{"formula": "freestanding ZrO2 membrane with (010) faces and 6 cation layers, derived from the antipolar orthorhombic Pbca polymorph", "case": "indexed on a 10.1 × 5.3 × 5.1 Å cell, at +3% biaxial strain, bare", "xc": "one-shot HSE06 on r²SCAN+rVV10 orbitals and geometries", "remark": "not checked against measurements", "energy of the equally strained parent crystal relative to the unstrained bulk monoclinic (P21/c) phase [meV per cation]": 135.0}
{"formula": "vacuum-separated HfO2 (100) slab containing 6 cation planes and constructed from the nonpolar orthorhombic structure (space group Pbcn)", "case": "indexed on a 4.9 × 5.7 × 5.2 Å cell, at -3% biaxial strain, bare", "xc": "r²SCAN+rVV10", "remark": "not checked against measurements", "energy of the equally strained parent crystal relative to the unstrained bulk monoclinic (P21/c) phase [meV per cation]": 154.1}